Within HSE06, NbTaAgLiO6 (#146) is found to have a highest Γ-point phonon frequency of the simulation cell of 925.6 cm^-1 and an enthalpy of mixing ΔH_mix from the R3 end members LiAgTa2O6 and LiAgNb2O6 of 2.947 meV atom⁻¹.
Within MACE-MPA-0 (machine-learned potential), PtSi2 (#58) is found to have a highest Γ-point phonon frequency of the simulation cell of 419.5 cm^-1.